DFT results

α-cristobalite SiO2(101) slab with 4.9 single Si–OH groups per square nanometer of surface, reaction O-H* + LaCp3 → O-La(C5H5)2* + CpH (first ligand exchange), 1.63 nm² cell by r²SCAN+rVV10 → ε_HOMO of the product slab relative to the vacuum level after removal of any volatile product -5.58 eV, post-reaction slab LUMO (vs. vacuum, any volatile product removed) -1.65 eV, change in outward dipole moment per cell from the pre-reaction to the post-reaction surface (any gaseous product removed) 0.81 e Å